Simulation summary

| Compound | Case | Theory | Remark | Length of the new Br-Hf bond in the product [Å] |
|---|---|---|---|---|
| Cl-terminated m-HfO₂(1̄11) (9.2 Cl nm⁻²) | ligand transfer Cl* + HBr → Br* + HCl, which hands Br to a top Hf atom (originally bonded to 4 O and 3 Cl), 1.31 nm² cell | r2SCAN+rVV10 | a far lower form of the product probably exists; includes the strain of a crowded layer | 2.69 |